DFT results

compound & symmetry & method & remark & mixing energy relative to MgMn₄Sn and MgAu₄Sn in the F-43m structure [meV/atom] \\
\hline
MgMn₃AuSn & R3m & DFT (PBEsol) & not the ground state; doubtful: the cell and its end members may not have kept one structure & 111.6 \\